DFT results

- orthorhombic Sc4SbTe3 (Cmmm), neutral Sc interstitial, 32-atom supercell: r2SCAN meta-GGA largest displacement of a host atom 0.721 Å
- orthorhombic ordered TaW1.5Mo1.5 (Pmm2), neutral O interstitial, 32-atom supercell: r2SCAN meta-GGA largest displacement of a host atom 0.326 Å
- ScIn2AlN4 (R-3m), neutral N interstitial, 32-atom cell: DFT (PBEsol) largest displacement of a host atom 0.589 Å
- triclinic SnLi2I4 (P-1), neutral Li interstitial, 35-atom supercell: DFT (PBEsol) largest displacement of a host atom 0.506 Å
- Cd4Zn2Se5Te (Cm), neutral Cd interstitial, 36-atom cell: r2SCAN meta-GGA largest displacement of a host atom 0.198 Å
- monoclinic Cd2CaCs2S4 (C2/m), neutral Cu interstitial, 36-atom supercell: r2SCAN meta-GGA largest displacement of a host atom 0.486 Å
- triclinic CrZnPO5 (P-1), neutral Li interstitial, 32-atom supercell: r2SCAN meta-GGA largest displacement of a host atom 1.584 Å
- monoclinic AuMgKSe2 (P2/c), neutral O interstitial, 30-atom supercell: r2SCAN meta-GGA largest displacement of a host atom 0.531 Å
- TiV2Sn (P42/mmc), neutral V-on-Ti antisite, 32-atom cell: r2SCAN meta-GGA largest displacement of a host atom 0.158 Å
- cubic Bi3Mg4 (I-43d), neutral C interstitial, 28-atom supercell: r2SCAN meta-GGA largest displacement of a host atom 1.223 Å
- tetragonal AgPd3Ba2Sb4 (P-4m2), neutral Ba interstitial, 30-atom supercell: r2SCAN meta-GGA largest displacement of a host atom 1.455 Å
- tetragonal TiZrHf2O8 (P-42m), neutral Hf interstitial, 24-atom supercell: r2SCAN meta-GGA largest displacement of a host atom 2.423 Å
- triclinic Pt5B2 (P-1), neutral B interstitial, 28-atom supercell: r2SCAN meta-GGA largest displacement of a host atom 0.215 Å
- orthorhombic Mo6WTa5 (Immm), neutral O interstitial, 24-atom supercell: r2SCAN meta-GGA largest displacement of a host atom 0.342 Å
- monoclinic Pd3RhGe4 (Pm), neutral Ge vacancy defect (site 2 of 4), 32-atom supercell: r2SCAN meta-GGA largest displacement of a host atom 0.118 Å
- CuGaCr4S8 (F-43m), neutral Cu interstitial, 28-atom cell: r2SCAN meta-GGA (remark: not the ground state) largest displacement of a host atom 0.241 Å
- trigonal InBaGe (P3m1), neutral C interstitial, 27-atom supercell: r2SCAN meta-GGA largest displacement of a host atom 1.902 Å
- cubic Zr6ScN8 (Fm-3m), neutral N interstitial, 30-atom supercell: r2SCAN meta-GGA largest displacement of a host atom 1.086 Å
- La2Zn3MnGe4 (P-4m2), neutral Mn interstitial, 30-atom cell: r2SCAN meta-GGA largest displacement of a host atom 0.186 Å
- MgZnO2 (P2/m), neutral F interstitial, 32-atom cell: r2SCAN meta-GGA largest displacement of a host atom 0.468 Å
- Li2SrSiO4 (I-42m), neutral O interstitial, 32-atom cell: r2SCAN meta-GGA largest displacement of a host atom 0.878 Å
- tetragonal Cu2CaSr2 (P4/mbm), neutral B interstitial, 30-atom supercell: r2SCAN meta-GGA largest displacement of a host atom 0.483 Å
- orthorhombic In6P2AsSb3 (Pmm2), neutral In interstitial, 24-atom supercell: r2SCAN meta-GGA largest displacement of a host atom 1.928 Å
- Fe4GaGe3 (R3), neutral B interstitial, 32-atom cell: DFT (PBEsol) largest displacement of a host atom 0.274 Å